Computed values

We ran r²SCAN on a Ga atom (neighbours O at 1.86, 1.88, 1.90, 1.97 and 2.00 Å; nearest metal Ga at 2.85 Å; 5.46 Å from the defect) at an O vacancy (charge +1; the missing O was bonded to 1 In and 2 Ga; nearest metals In at 2.1 Å, Ga at 2.2 Å, Ga at 2.4 Å, Ga at 2.8 Å and Ga at 2.8 Å) in amorphous In-Ga oxide (In:Ga = 1:5) (remark: a learned potential made the glass; this form is never the stable one in HSE06) and found that its s-like net spin within the atom's PAW radius is 0.003 electrons, its p-orbital spin population in the atom's PAW sphere is 0.002 electrons and its l = 2 spin population in the atom's PAW augmentation sphere is 0.001 electrons.
When La/V co-substituted rutile TiO2 (1 La and 1 V per 16 f.u., each replacing one Ti) (energetically preferred among sampled configurations, mechanically free, P1 structure) is calculated with r2SCAN+rVV10 (remark: not checked against measurements; the rutile cell is partly reconstructed; the rutile cell can't hold a distortion that may lower it), the Δr_max(O) from the ideal site is 0.54 Å.
When a C atom (bonded to 3 H and C; one of 2 alike) of intact adsorbed acetylacetone (enol) on bare monoclinic HfO2(-111) (coverage 0.76 per nm²) is calculated with HSE06 ΔSCF on r2SCAN+rVV10 geometries (remark: not checked against measurements; at best metastable, as a reacted form is lower), the C 1s chemical shift relative to C bonded to 3 H and C in gas-phase Hacac, mean of 2 such atoms is -1.05 eV.
We ran HSE06 on a near-interface Si dangling bond with one O and two Si back-bonds at SiO2-covered Si0.75Ge0.25(001) strained to Si (0.7 Å into the Si0.75Ge0.25 from interface 2, total charge 0, reaction: Si• + H2 → Si-H + H) (remark: one path at one site in one model; this method missed its lab check) and found that its ΔE(∞), reactants and products each at infinite separation is 1.20 eV.
When CH2CCHCCH adsorbed on Ir(100) is calculated with optB88-vdW//rev-vdW-DF2 (remark: the same calculation in rev-vdW-DF2 missed its lab check), the ΔE_ads (negative for stable adsorption) is -5.51 eV and the formation energy relative to CH4(g) and H2(g) is 3.73 eV.
When a phosphorus atom occupying an oxygen lattice site (P_O) in trigonal YOF is calculated with r²SCAN, the Bader charge of the P atom in charge state +7 is 3.90 e.
When interstitial sulfur (S_i) diffusion in alpha-BeO (path: the lowest for long-range travel, charge -2) is calculated with r²SCAN (remark: not checked against measurements), the lowest eigenvalue of the saddle-point elastic dipole tensor relative to the orientation-averaged ground state (positive for lattice expansion) is -10.4 eV, the intermediate principal component of the activation elastic dipole, saddle point minus orientation-averaged ground state (positive if it expands the crystal) is -3.8 eV and the ΔP_max, largest principal elastic dipole of the transition state after subtracting the orientation-averaged ground-state dipole (positive for dilatation of the crystal) is 25.9 eV.
When the band of the O-H stretch of OH bonded to Hf and O (one mode per cell) at the reacting site after the step O-HfCl3* + H2O2 → O-HfCl2(OOH)* + HCl (earlier: HfCl4 binds at O-H and loses Cl as HCl) on OH-terminated α-cristobalite SiO2(101) with 4.9 single Si-OH groups per nm² (cell covering 1.6 square nanometres) is calculated with HSE06-D3(BJ) (remark: the product may have lower forms), the mean internuclear distance r of the bonds taking part in the stretch is 0.969 Å.
When transgranular (lattice) diffusion of Ti in fcc Cu is calculated with RPBE (remark: the same calculation in r2SCAN missed its lab check), the energy of Ti in the substitutional position above its ground-state configuration there is 0.00 eV and the ΔE(Ti_Cu–V_Cu) vs. the lowest-energy Ti configuration there is 0.98 eV.
We ran HSE06 on r2SCAN+rVV10 geometries on layered hexagonal (held flat) AlN with Be on 25% of the cation sites and Ti on 25% of the cation sites (stress-free, one quasi-random Al24Be12Ti12N48 cell) (remark: not checked against measurements) and found that its total energy relative to the wurtzite structure is 106.1 meV per formula unit.
We ran harmonic transition-state theory on RPBE//rev-vdW-DF2 on the reaction Mo(PhEt)2* → Mo(PhEt)* + PhEt* on Mo(321) precovered with 9.0 NH per nm² (1.67 nm² cell, PhEt: ethylbenzene) (remark: the saddle has no imaginary mode on a rigid slab; the layer rearranges into a higher form than its reference, and a lower one may exist; the search may have missed a lower arrangement of the layer; getting through the layer probably has a higher barrier; may be too fast, as any rise to the separated fragments isn't counted; the reactant is unbound in this method, so this means little) and found that its log10(k1/s⁻¹), forward step, T = 200 °C is -13.7, its log10(k1/s⁻¹), forward step, T = 300 °C is -9.4 and its log10(k1/s⁻¹), forward step, T = 400 °C is -6.4.
We ran r2SCAN+rVV10 on Mg/Ge co-doped rocksalt GaN with 4.17% Mg and 4.17% Ge on the cation sites (fully relaxed, single Ga44Mg2Ge2N48 SQS) (remark: this method missed its lab check) and found that its total energy relative to the wurtzite structure is 835.0 meV per formula unit.
We ran r²SCAN on Pd migration by the interstitial mechanism in IrSi (space group Pnma) (axes b < a < c) and found that its QB(Pd, TS) from Bader charge analysis is -0.64 e, its μ(Pd) at the transition state is 0 μ_B, its transition-state relaxation volume is 17.3 Å³, its shortest Pd–Si separation in the transition-state geometry is 2.22 Å and its shortest Pd–Ir separation in the transition-state geometry is 2.57 Å.
We ran DD-r2SCAN on the nitrogen self-interstitial (N_i) in c-BN (M_tot = 1 μ_B at q = 0, M_tot = 0 μ_B at q = -1) and found that its (-/0) thermodynamic transition level above the valence band edge is 3.71 eV and its (-/0) thermodynamic transition level below the conduction band edge is 2.97 eV.
When Cu on the Si site at the (011) twin boundary in MnP-type NiSi (1.51 solute atoms/nm²) is calculated with r2SCAN + Landauer transport (remark: this method missed its lab check on pure metals' clean boundaries; the solute hardly binds there; the solute's site lies off the boundary plane; may not be converged), the added area-specific resistance vs. the undoped boundary is 0.2 fΩ m², the specific resistance (resistance × area) is 2.03 fΩ m², the mean electron reflectance is 53.4 % and the Landauer–Büttiker conductance per unit area is 0.2623 ×10¹⁵ S/m².
When random substitution of tantalum by germanium in Ta (space group Im-3m) (N_defects/N_sites = 12.0/100) is calculated with PBEsol, the rms displacement u_rms of atoms from their lattice sites is 0.11 Å and the maximum principal strain of any cell against the equal-volume ideal crystal, uncertainty up to 2 percentage points is 0.6 %.